Simulation summary

ordered Ga0.5Al0.5P (P3m1) by PBEsol+D3(BJ) -> enthalpy of formation -0.4 eV atom⁻¹
cesium hexafluorobromate (R-3), under uniaxial strain of -0.75% in the [0001] direction by GW (G0W0 from PBEsol) -> calculated bandgap energy 7.1 eV
CuAgLa2As4 (P-4m2) by PBEsol -> atomic volume 21 A^3/atom
pyrochlore Nb2Pb2O7, (001) in-plane biaxial strain of -1.6% by LDA -> electron effective mass 0.90 m0
ScKSTe (R3m) by LDA -> electron effective mass 0.57 m0
Sn2GeSiO8 (Cmm2) by PBE -> atomic volume 11 A^3/atom
ordered Sn0.5Ge0.5 (R-3m) by LDA (remark: doubtful) -> mean magnitude of the group velocity on the Fermi surface 7.239 10⁵ m/s
Al2NiCo (Pm) by PBEsol -> enthalpy of formation -0.3 eV atom⁻¹
SiGe (P63/mmc) by SevenNet-0 (machine-learned potential) (remark: doubtful: it relaxed to a cell whose proportions differ from the given one's by over 8%) -> atomic volume 18 A^3/atom
Hf2Ti3N5 (Immm), +0.8% biaxial strain in the (001) plane by PBEsol -> mean density of states in a window of roughly ±0.2 eV centred on E_F 0.378 states/eV per atom, E_strain 2.275 meV per atom, average in-plane stress (tensile positive) 4.407 GPa
Ti2Ta2Ru5Al (Amm2), +2% uniaxial strain along [001] by PBEsol -> atomic volume 15 A^3/atom
TaW3 (P2/m) by EAM (force field) -> atomic volume 16 A^3/atom
YRbS2 (R-3m), (11-20) in-plane biaxial strain of +2% by PBE -> softest optical mode frequency at q = 0 (negative if unstable) 63.66 cm⁻¹
anti-Ruddlesden-Popper Ba4Sb2O (I4/mmm), under uniaxial strain of +1.5% in the [110] direction by r2SCAN -> E_strain 1.413 meV per atom, axial stress under uniaxial loading (tensile positive) 0.889 GPa
manganese metavanadate (C2/m), under an applied pressure of 12 GPa by LDA -> calculated bandgap energy 0.0 eV
Cr3Ti3S (Cm) by LDA -> calculated bandgap energy 0.0 eV